DFT results

We ran HSE on Al on Zr's site next to Y on Zr's site in HfZrO4 [Pc] (polar orthorhombic phase, Hf and Zr in alternate (001) planes, charge -1, spin 1/2, about C1 symmetry) (remark: this charge is never the stable one) and found that its summed spin population Σρ(Al) is -0.01 electrons, its summed spin population Σρ(Hf) is -0.01 electrons, its summed spin population Σρ(O) is 1.02 electrons, its summed spin population Σρ(Y) is 0.00 electrons and its summed spin population Σρ(Zr) is 0.00 electrons.

We ran PBEsol on HSE06 geometries on the complex formed by an Al atom occupying a Si lattice site and a B atom occupying a Si lattice site in HfSiO4 [#141] (q = -1, S = 1/2, approximate Cs symmetry) and found that its summed spin population Σρ(Al) is 0.00 electrons, its summed spin population Σρ(B) is -0.01 electrons, its summed spin population Σρ(Hf) is -0.02 electrons, its summed spin population Σρ(O) is 1.04 electrons and its summed spin population Σρ(Si) is 0.00 electrons.

When the complex formed by an Al atom occupying a Si lattice site and interstitial H in ZrSiO4 [#141] (spin-1/2 center with charge -1 and roughly C1 symmetry) is calculated with HSE (remark: this charge is never the stable one), the summed spin population Σρ(Al) is 0.00 electrons, the summed spin population Σρ(H) is 0.02 electrons, the summed spin population Σρ(O) is 0.21 electrons, the summed spin population Σρ(Si) is 0.02 electrons and the summed spin population Σρ(Zr) is 0.75 electrons.

When a Re atom occupying an Al lattice site in aluminum nitride (AlN) (S = 5/2 center, net charge -1, symmetry ~C3v) is calculated with HSE, the summed spin population Σρ(Al) is 0.49 electrons, the summed spin population Σρ(N) is 1.06 electrons and the summed spin population Σρ(Re) is 3.45 electrons.

We ran HSE on Al on Si's site next to Hf on Si's site in β-Si3N4 [P63/m] (charge 0, spin 1/2, about Cs symmetry) and found that its summed spin population Σρ(Al) is 0.00 electrons, its summed spin population Σρ(Hf) is -0.01 electrons, its summed spin population Σρ(N) is 1.01 electrons and its summed spin population Σρ(Si) is 0.00 electrons.

When interstitial Ta in α-Al2O3 [R-3c] (charge -1, spin 1, about C1 symmetry) is calculated with PBEsol on HSE06 geometries (remark: this charge is never the stable one; the ground state is unsure), the summed spin population Σρ(Al) is 0.30 electrons, the summed spin population Σρ(O) is 0.55 electrons and the summed spin population Σρ(Ta) is 1.15 electrons.

When the complex formed by an Al atom occupying a Si lattice site and a Mg atom occupying a Si lattice site in 4H-SiC [#186] (4H phase, S = 3/2 center at the Si h site and Si k site, net charge 0 e, local symmetry close to Cs) is calculated with PBEsol on HSE06 geometries, the summed spin population Σρ(Al) is 0.02 electrons, the summed spin population Σρ(C) is 2.66 electrons, the summed spin population Σρ(Mg) is 0.13 electrons and the summed spin population Σρ(Si) is 0.19 electrons.